DFT results

The (001) surface of WPt8 (space group I4/mmm) (3.9 Å film) was studied in r²SCAN, where its specific surface energy equals 2.1 J/m². Sr2Pd2Bi3(100) (space group C2/m) (10.6 Å thin film) was studied in PET-MAD-S 1.6 (machine-learned potential), where its specific surface energy equals 0.4 J/m². Nb2IrPdSi2(010) (space group Pmc2_1) (22.0 Å thin film) was studied in MACE-MPA-0 (machine-learned potential), where its specific surface energy equals 2.3 J/m². Within HISS, tetraberyllium boride(100) (space group P4/nmm) (8.3 Å thin film) (remark: doubtful: it includes the strain energy of another functional's geometry) is found to have a specific surface energy of 2.2 J/m². L21 ErCu2In(110) (4.6 Å thin film) was studied in MACE-MPA-0 (machine-learned potential), where its specific surface energy equals 1.1 J/m². Within HSE, WTiSiGe3(100) (space group C2) (4.2 Å thin film) (remark: doubtful: it includes the strain energy of another functional's geometry) is found to have a specific surface energy of 1.2 J/m². Within r2SCAN+SOC, ordered Mg0.75Zn0.25Ga(100) (space group Immm) (6.0 Å thin film) (remark: doubtful: it includes the strain energy of another functional's geometry) is found to have a specific surface energy of 0.6 J/m². Within r2SCAN+rVV10, Ti2CoNiSi2(010) (space group Pmc2_1) (13.8 Å thin film) is found to have a specific surface energy of 3.0 J/m². ordered Hg0.5Zn0.5Se0.5Te0.5(100) (space group Pmn2_1) (4.3 Å thin film) was studied in TM (remark: doubtful: it includes the strain energy of another functional's geometry), where its specific surface energy equals 0.2 J/m². Ag2Te2Se(010) (space group C2/m) (8.2 Å thin film) was studied in HSE (remark: doubtful: it includes the strain energy of another functional's geometry), where its specific surface energy equals 0.3 J/m². Pt5Cu(010) (space group Cmmm) (5.8 Å thin film) was studied in r²SCAN, where its specific surface energy equals 1.9 J/m². Within r²SCAN, the (100) surface of HfSnGe2O8 (space group Imm2) (9.8 Å film) is found to have a specific surface energy of 1.1 J/m². MoPt2(100) (space group Immm) (9.6 Å thin film) was studied in rev-vdW-DF2 (remark: doubtful: it includes the strain energy of another functional's geometry), where its specific surface energy equals 2.7 J/m². ZrMnPt2(100) (space group I-4m2) (7.8 Å thin film) was studied in GGA-PBEsol, where its specific surface energy equals 2.4 J/m². Within HSEsol, PtAu(100) (space group Cmmm) (8.3 Å thin film) (remark: doubtful: it includes the strain energy of another functional's geometry) is found to have a specific surface energy of 2.1 J/m². Within GGA-PBEsol, FeCo3(10-10) (space group P-3m1) (10.6 Å thin film) (remark: doubtful) is found to have a specific surface energy of 2.8 J/m². Within GGA-PBEsol, Rb2CuTaSe4(010) (space group Fddd) (10.4 Å thin film) is found to have a specific surface energy of 0.2 J/m². The (11-20) surface of Zr2TaSiC4 (space group P3m1) (8.5 Å film) was studied in BEEF-vdW (remark: doubtful: it includes the strain energy of another functional's geometry), where its specific surface energy equals 1.5 J/m². Hf2NiZnN(101) (space group P4/nmm) (13.0 Å thin film) was studied in GGA-PBEsol, where its specific surface energy equals 2.0 J/m². Within WC, MnP-type rhodium monoarsenide(100) (5.6 Å thin film) (remark: doubtful: it includes the strain energy of another functional's geometry) is found to have a specific surface energy of 1.8 J/m². Cu2ZnCl4(101) (space group I-42m) (14.2 Å thin film) was studied in PET-OMat-S (machine-learned potential), where its specific surface energy equals 0.1 J/m². Within TM, CrIr3(001) (space group Pmmn) (9.3 Å thin film) (remark: doubtful: it includes the strain energy of another functional's geometry) is found to have a specific surface energy of 3.5 J/m². Within EAM (force field), TiTaMoCo(110) (space group F-43m) (4.3 Å thin film) is found to have a specific surface energy of 1.8 J/m². chalcopyrite In0.5Ga0.5Sb(110) (11.2 Å thin film) was studied in WC (remark: doubtful: it includes the strain energy of another functional's geometry), where its specific surface energy equals 0.5 J/m². The (110) surface of Ta3TiVC5 (space group I4mm) (4.4 Å film) was studied in r²SCAN, where its specific surface energy equals 1.8 J/m². Within HSE, KTiPSe5(001) (space group C2/m) (13.1 Å thin film) is found to have a specific surface energy of 0.0 J/m². The (11-20) surface of Sc3HfC2S2 (space group P3m1) (8.5 Å film) was studied in r2SCAN+D3(BJ)+SOC (remark: doubtful: it includes the strain energy of another functional's geometry), where its specific surface energy equals 2.3 J/m². The (10-10) surface of Y3Pd2Sn3 (space group P-62m) (13.1 Å film) was studied in r²SCAN, where its specific surface energy equals 1.3 J/m². CoNiCu2(11-20) (space group R3m) (3.7 Å thin film) was studied in EAM (force field), where its specific surface energy equals 2.0 J/m². Within r2SCAN+rVV10, Cd2HgTe3(110) (space group Cmc2_1) (13.8 Å thin film) is found to have a specific surface energy of 0.3 J/m². Ti2W2C3(001) (space group C2/m) (10.3 Å thin film) was studied in SCAN+rVV10 (remark: doubtful: it includes the strain energy of another functional's geometry), where its specific surface energy equals 3.0 J/m². Within r2SCAN+SOC, CaPb(110) (space group P4/mmm) (20.1 Å thin film) (remark: doubtful: it includes the strain energy of another functional's geometry) is found to have a specific surface energy of 0.5 J/m².